First-principles data

Formula  Case  Theory  Remark  Total co-adsorption energy of the two molecules in the initial state, negative for binding [eV]  Reaction energy at infinite separation of both reactants and products [eV]  Reaction energy before product desorption, relative to the separated reactants [eV]  Combined desorption energy of the two gas-phase products [eV]
OH-terminated a-SiO2, 4.1 OH/nm²  etch step (*O)3Si(OH) + HF(g) + NH3(g) → (*O)3SiF + H2O(g) + NH3(g) (HF replacing OH, with NH3 as the proton's relay), site with one Si atom initially bonded to four O atoms (1.59, 1.61, 1.64, 1.65 Å), 1.45 nm² surface cell  ωB97M-V//r2SCAN+rVV10 with a CCSD(T) cluster correction  not checked against measurements; one patch of a glass that a learned potential made; one site of one small amorphous model; the surface is metastable, as it has a lower form  -1.53  -0.35  -1.47  1.12